First-principles data

- an extra Sn atom in organosilicate glass (SiCOH) with two methyl groups to three Si, charge 0, mean over cells: DD-PBE0 on r2SCAN geometries (remark: not checked against measurements; the glass is a bond-switching model) effective migration barrier over 10 Å, measured from the lowest site 2.44 eV
- extra Sn atom in amorphous sp²-bonded BN, charge state +1, averaged over cells: DD-PBE0 on r2SCAN geometries (remark: not checked against measurements; the glass is a bond-switching model; a lower path may be missing; may be too low, as a lower state was found; charge or spin leaves the guest in some cells) effective migration barrier over 10 Å, measured from the lowest site 3.23 eV
- single interstitial Li atom in a-SrTiO₃, charge state +1, averaged over cells: r²SCAN (remark: not checked against measurements; a learned potential made the glass) effective migration barrier over 10 Å, measured from the lowest site 1.45 eV
- single interstitial Ru atom in a-HfAl₂O₅, charge state +2, averaged over cells: HSE06 on r2SCAN geometries (remark: not checked against measurements; a learned potential made the glass; an electronic state is unsure) effective migration barrier over 10 Å, measured from the lowest site 3.41 eV